Computed values

Task: estimate the PET-MAD-S 1.6 (machine-learned potential) result for Sc2Zr2Si3GeAs4 (Fmm2) (remark: doubtful: the cell and its end members may not have kept one structure).
Answer: ΔE_mix vs. P4mm ScZrGe2As2 and P4mm ScZrSi2As2 2.569 meV per atom